First-principles data

1. Ni2Pt3 (P-1): DFT (r2SCAN) volume 14 Å³ per atom
2. Ba₂Sr₂HfZr₃O₁₂ (Pm), vacant O site (Va(O)): the study of a defect (r2SCAN, against HSE06's band edges) mid-gap formation energy of an O vacancy at the oxygen-poor limit -2.04 eV
3. Cd2SF2 (Cc): r2SCAN+D4 net magnetic moment 0.0 μB per atom
4. Hf₂TaHg₂N₂ (P3̄m1): a learned potential, on a structure that the potential relaxed and DFT didn't volume by a learned potential, on a structure that it relaxed and DFT didn't 15.70 Å³ per atom, formation energy by a learned potential, on a structure that it relaxed and DFT didn't -1.006 eV per atom, energy above rivals by a learned potential, on a structure that it relaxed and DFT didn't 83 meV per atom
5. Ti(CO3)2 (P-3): HSEsol net magnetic moment 0.0 μB per atom
6. Pt₅Ga₃(411) (Pmma): DFT (r2SCAN) work function 5.1 eV
7. ordered Na₀.₄Li₁.₆O (I4/mmm): evGW0 computed band gap 7.9 eV
8. W₂Pt₄Cu (I4/mmm): DFT (r2SCAN) net magnetic moment 0.0 μB per atom
9. Co₂Ni₃Zn₂Ga₂Ge₂ (Immm): DFT (r2SCAN) largest atomic moment 1.32 μB, lead of parallel spins over the best other order -23.1 meV per magnetic atom
10. NiAu₇ (Fm3̄m): revTPSS computed band gap 0.0 eV
11. MgAl2Te4 (I-42m), (102) surface: r2SCAN+rVV10 surface energy 0.5 J/m²
12. Ta2S3 (P21/m): DFT (r2SCAN) shear modulus 53 GPa, Young's modulus 134 GPa
13. Li₂AcInSe₄ (Ama2): DFT (r2SCAN) electronic permittivity by r2SCAN 5.83
14. Ag₁₂GaIr₁₁S₂₄ (P3̄m1): r2SCANh computed band gap 1.9 eV
15. IrSn₂ (Fm3̄m): SCAN computed band gap 0.0 eV [experiment: band gap 0 eV (a metal, no gap)]
16. Rh₅Ge₃(101) (Pbam): DFT (r2SCAN) surface energy 1.8 J/m²